{"formula": "hexagonal GeInN2Ti4", "sg": "P-6m2", "xc": "PBEsol", "formation enthalpy [eV per atom]": -1.30}
{"formula": "BiMnO3", "sg": "R3m", "xc": "MS-B86bl", "remark": "doubtful: it includes the strain energy of another functional's geometry", "formation enthalpy [eV per atom]": -1.33}
{"formula": "CrCo4Al3", "sg": "P4/mmm", "xc": "MACE-MPA-0 (machine-learned potential)", "formation enthalpy [eV per atom]": -0.39}
{"formula": "hexagonal Al3Fe2RhZr3", "sg": "P-62m", "xc": "r²SCAN", "formation enthalpy [eV per atom]": -0.46}
{"formula": "tetragonal double perovskite O6Sr2WZn", "xc": "rSCAN", "remark": "doubtful: it includes the strain energy of another functional's geometry", "formation enthalpy [eV per atom]": -2.73}
{"formula": "tetragonal Au3Ni4", "sg": "I4/mmm", "case": "spins ferromagnetic", "xc": "r2SCAN+rVV10", "formation enthalpy [eV per atom]": 0.10}
{"formula": "triclinic Se8Sn2TaV", "sg": "P-1", "xc": "optB88-vdW", "remark": "doubtful: it includes the strain energy of another functional's geometry", "formation enthalpy [eV per atom]": -0.53}
{"formula": "tetragonal CrPd4W", "sg": "P4/mmm", "xc": "PET-OMat-S (machine-learned potential)", "remark": "not the ground state", "formation enthalpy [eV per atom]": -0.03}